TM gives Hf at the Zr position (Hf_Zr) (14-fold site) in CoSi2Zr [Immm, orthorhombic] (1 in every 8 substituted) a mean density of states in a window of roughly ±0.4 eV centred on EF of 0.370 states/eV per atom.
r2SCAN predicts that RuRh2Ga3 [P4/mmm] has a mean density of states in a window of roughly ±0.4 eV centred on EF of 0.302 states/eV per atom.
r2SCAN+rVV10 gives Ir substituting for Rh in Sc4Rh2CoZn [R-3m] (1 in 8) a mean density of states in a window of roughly ±0.4 eV centred on EF of 0.492 states/eV per atom.
r2SCAN+SOC predicts that a neutral Au antisite on the Pt site (Au_Pt) in Au7Pt [Fm-3m, cubic] (32-atom simulation cell) has a mean density of states in a window of roughly ±0.4 eV centred on EF of 0.286 states/eV per atom.
HSE06 predicts that GaHfPt6 [P4/mmm, tetragonal] has a mean density of states in a window of roughly ±0.4 eV centred on EF of 0.389 states/eV per atom.
HSE06 gives Au at the Cu position (Au_Cu) in CaCu2O3 [Pmmn, orthorhombic] (1 in every 16 substituted) (remark: doubtful: the cells may differ in a second way, such as a distortion that only some of them made, so their differences needn't come from the stated change) a mean density of states in a window of roughly ±0.4 eV centred on EF of 0.124 states/eV per atom.
MS2 gives CGe2Si2Sn [Cm, monoclinic] a mean density of states in a window of roughly ±0.4 eV centred on EF of 0.157 states/eV per atom.
r2SCAN predicts that Li at the Pd position (Li_Pd) in cubic palladium diselenide (1 in every 8 substituted) has a mean density of states in a window of roughly ±0.4 eV centred on EF of 0.526 states/eV per atom.
PBEsol gives CoFe5Pt4 [Pmmm, orthorhombic] a mean density of states in a window of roughly ±0.4 eV centred on EF of 0.932 states/eV per atom, a spin polarisation in the vicinity of the Fermi level of -29.28 % and a largest on-site spin moment of 2.886 μ_B.
HSE06 gives Ni substituting for Fe in C15 YbFe2 [Fd-3m] (1 in 16) a mean density of states in a window of roughly ±0.4 eV centred on EF of 0.702 states/eV per atom, a spin polarisation in the vicinity of the Fermi level of -73.10 %, a total spin magnetic moment of the cell of 36.65 μ_B and a largest on-site spin moment of 2.796 μ_B.
r2SCAN predicts that the neutral Co vacancy (V_Co) (11-fold site) in Al3Co2Cu4Pt [P3m1, trigonal] (30-atom simulation cell) has a mean density of states in a window of roughly ±0.4 eV centred on EF of 0.456 states/eV per atom, a spin polarisation in the vicinity of the Fermi level of -22.98 %, a total spin magnetic moment of the cell of 8.524 μ_B and a largest on-site spin moment of 1.859 μ_B.
LDA predicts that Ge at the C position (Ge_C) (next to 2 Ta and 4 Ti) in C4TaTi3 [Pm-3m, cubic] (1 in every 16 substituted) has a mean density of states in a window of roughly ±0.4 eV centred on EF of 0.289 states/eV per atom.
PBEsol gives a neutral Au antisite on the Mg site (Au_Mg) (7-fold site) in Au2Mg4Ni [R-3m, rhombohedral] (28-atom simulation cell) a mean density of states in a window of roughly ±0.4 eV centred on EF of 0.366 states/eV per atom.
WC gives Cd8Mg [I4/mmm, tetragonal] a mean density of states in a window of roughly ±0.4 eV centred on EF of 0.351 states/eV per atom.
PBEsol predicts that Mg at the Ti position (Mg_Ti) (site 2 of 2) in D024 Pt3Ti [P6_3/mmc, hexagonal] (1 in every 12 substituted) has a mean density of states in a window of roughly ±0.4 eV centred on EF of 0.481 states/eV per atom.
LDA predicts that Pb at the Mo position (Pb_Mo) in MoNb2Ru [Fm-3m, cubic] (1 in every 8 substituted) has a mean density of states in a window of roughly ±0.4 eV centred on EF of 0.672 states/eV per atom.
HSE06 gives Ge2Hf3 [P4/mbm, tetragonal] a mean density of states in a window of roughly ±0.4 eV centred on EF of 0.493 states/eV per atom.
r2SCAN+SOC predicts that Pb at the In position (Pb_In) (next to 3 Pd, 2 Pt and 6 Ti) in In2PdPtTi2 [P-6m2, hexagonal] (1 in every 12 substituted) has a mean density of states in a window of roughly ±0.4 eV centred on EF of 0.709 states/eV per atom.
r2SCAN gives Al3IrMg2 [P6_3/mmc, hexagonal] a mean density of states in a window of roughly ±0.4 eV centred on EF of 0.373 states/eV per atom.
r2SCAN gives C3Ge7Si4 [R3m, rhombohedral] a mean density of states in a window of roughly ±0.4 eV centred on EF of 0.072 states/eV per atom.
r2SCAN predicts that AlPu3 [P4mm, tetragonal] has a mean density of states in a window of roughly ±0.4 eV centred on EF of 1.718 states/eV per atom and a largest on-site spin moment of 4.571 μ_B.
PBEsol gives a neutral Mn antisite on the Zr site (Mn_Zr) in Hf3MnSn2Zr3 [P31m, trigonal] (27-atom simulation cell) a mean density of states in a window of roughly ±0.4 eV centred on EF of 0.982 states/eV per atom, a spin polarisation in the vicinity of the Fermi level of -1.00 %, a total spin magnetic moment of the cell of 3.287 μ_B and a largest on-site spin moment of 3.342 μ_B.
r2SCAN+SOC gives Na at the Zr position (Na_Zr) (17-fold site) in CSb3Zr5 [P6_3/mcm, hexagonal] (1 in every 20 substituted) a mean density of states in a window of roughly ±0.4 eV centred on EF of 0.460 states/eV per atom.
PBEsol gives the neutral Zn vacancy (V_Zn) (next to 2 Mg, 1 Ni and 9 Zn) in MgNiZn11 [P-1, triclinic] (26-atom simulation cell) a mean density of states in a window of roughly ±0.4 eV centred on EF of 0.304 states/eV per atom.